* Gd3AsS5Cl2 [No. 9]: r²SCAN electrons per atom (filled shells, Gd 5d) 1.7, electrons per atom (filled shells, Gd 4f) 7.1, band centre from the valence band top (filled shells, Gd 4f) -4.37 eV, electrons per atom (filled shells, As 4s) 1.7, band centre from the valence band top (filled shells, As 4s) -10.28 eV, electrons per atom (filled shells, As 4p) 2.7
* Hf2CoB2 [P4/mbm]: r²SCAN interband ε2 (3 eV) 18, interband ε2 (5 eV) 9.5
* MgRh3Sn2 [No. 65]: r²SCAN mean Bader basin volume (Mg) 5.3 Å³, mean Bader basin volume (Rh) 19.5 Å³, mean Bader basin volume (Sn) 16.4 Å³
* K3Cr(CO3)(PO4) [P21/m]: r2SCAN+U electron mass (along b) 0.68 m_e, electron mass (along [101]) 40 m_e
* Co2Ni4Cu [No. 166]: r²SCAN site moments (Co) 2.00 μB
* Li2AlBS4 [I-4]: r²SCAN volume 17.4 Å³ per atom
* Ag2PbNpBr8 [No. 2]: r2SCAN+rVV10 volume 31.5 Å³ per atom
* CaCd2P2 [P-3m1]: r2SCAN shifted to the HSE06 gap refractive index at long wavelengths 3.12, electronic permittivity 9.72, refractive index at 589 nm 3.66, birefringence at long wavelengths 0.002, birefringence at 589 nm 0.006, onset of direct absorption at 1 per μm 1.66 eV
* BaBiIO6 [P312]: r²SCAN electrons per atom (filled shells, Ba 5p) 5.9, band centre from the valence band top (filled shells, Ba 5p) -10.96 eV, electrons per atom (filled shells, Bi 6s) 1.9, band centre from the valence band top (filled shells, Bi 6s) -7.89 eV, electrons per atom (filled shells, Bi 6p) 1.3, band centre from the valence band top (filled shells, Bi 6p) -3.90 eV
* RhPd3Zn4 [No. 47]: r²SCAN mean Bader basin volume (Rh) 16.7 Å³, mean Bader basin volume (Pd) 16.5 Å³, mean Bader basin volume (Zn) 10.9 Å³
* La6GaSn [No. 123]: r²SCAN permittivity at 633 nm (ε1) -8.9, permittivity at 633 nm (ε2) 23
* La2AuAl2 [No. 12]: r²SCAN reflectance (450 nm) 56 %, reflectance (550 nm) 55 %, reflectance (633 nm) 56 %, reflectance (650 nm) 55 %
* Sr4BiSbO [I4mm]: r2SCAN+rVV10 mean Bader charge (Sr) 1.41 e, mean Bader charge (Bi) -2.04 e, mean Bader charge (Sb) -2.05 e, mean Bader charge (O) -1.55 e
* FrPaAs2 [No. 166]: r2SCAN+rVV10 electron mass (in the ab plane) 9.6 m_e, electron mass (along c) 4.1 m_e
* inverse Heusler Fe2RuSi: r²SCAN states at the Fermi level per eV per atom of its element (Fe 3d) 0.55, states at the Fermi level per eV per atom of its element (Ru 4d) 0.51, states at the Fermi level per eV per atom of its element (Si 3p) 0.10
* Ca2LaRh [Pnma]: r²SCAN states at the Fermi level 0.55 per eV per atom
* C17H15N2O3P [No. 2]: r2SCAN+rVV10 mean Bader charge (C) 0.03 e, mean Bader charge (H) 0.14 e, mean Bader charge (P) 3.39 e, mean Bader charge (O) -1.30 e, mean Bader charge (N) -1.02 e
* YZr5Ru6 [No. 65]: r²SCAN permittivity at 633 nm (ε1) 2.1, permittivity at 633 nm (ε2) 22
* Li3USn2Te6 [C2/m]: r2SCAN+rVV10 electrons per atom (filled shells, U 6d) 2.6, electrons per atom (filled shells, U 5f) 2.9, band centre from the valence band top (filled shells, U 5f) -1.19 eV, electrons per atom (filled shells, Sn 5s) 1.9, band centre from the valence band top (filled shells, Sn 5s) -5.78 eV, electrons per atom (filled shells, Sn 5p) 1.9
* La4In3Si [No. 25]: r²SCAN magnetic moment 0.00 μB per atom
* BiMgCoO5 [No. 14]: r2SCAN+U mean Bader charge (Bi) 2.55 e, mean Bader charge (Mg) 1.77 e, mean Bader charge (Co) 1.70 e, mean Bader charge (O) -1.20 e
* Zr2Ti2GeSi [No. 99]: r²SCAN resistivity times mean free path along worst axis 31.8 ×10⁻¹⁶ Ω m², spin polarisation of current 13 %
* Sc4AgInGa2 [R-3m]: r²SCAN mean Bader charge (Sc) 1.43 e, mean Bader charge (Ag) -1.43 e, mean Bader charge (In) -1.40 e, mean Bader charge (Ga) -1.44 e
* CaSn3Cl8 [No. 166]: r2SCAN+rVV10 nearest neighbours (Ca–Cl) 2.76 Å, nearest neighbours (Sn–Cl) 2.85 Å
* EuAuAl [Pnma]: r²SCAN bulk modulus 72 GPa
* ScTi2O5 [Cc]: r2SCAN+U shifted to the HSE06 gap calculated onset above band gap 0.10 eV, onset of direct absorption at 10 per μm 1.72 eV, direct absorption at 589 nm 15 per μm, efficiency of an ideal solar cell 0.5 μm thick by direct absorption 28.4 %
* NbH10C4OS2Cl3 [No. 1]: r2SCAN+rVV10 shifted to the HSE06 gap refractive index at 589 nm (at 44° from c) 1.84, refractive index at 589 nm (at 14° from b) 1.87, refractive index at 589 nm (at 50° from c) 1.93
* Mg2As2O7·2H2O [No. 14]: r²SCAN elastic constant (C46) -5.2 GPa
* MnSn3 [No. 64]: r²SCAN resistivity times mean free path along worst axis 22.3 ×10⁻¹⁶ Ω m²
* CaY2S3 [Immm]: r²SCAN absorption of a small sphere in water (400 to 700 nm) 48 μm²/μm³, absorption of a small sphere in water (700 to 1350 nm) 7.4 μm²/μm³
* Rb2EuCl5 [No. 62], 151Eu Mössbauer effect: r2SCAN+rVV10 isomer shift against EuF3 (Eu) -0.8 mm/s
* La3Ag3Sb4 [No. 220]: r2SCAN+rVV10 bulk over shear modulus 1.82, longitudinal sound speed 4.00 km/s, transverse sound speed 2.25 km/s, mean sound speed 2.51 km/s, Debye temperature 251 K, minimum lattice thermal conductivity 0.54 W/(m K)